Calculated properties

We ran SOGGA on LaNb2Ru3 (P4/mmm) and found that its volume is 17.3 Å³/atom.
We ran PBEsol on PbMg4S3Se2 (#12) and found that its volume is 20.3 Å³/atom.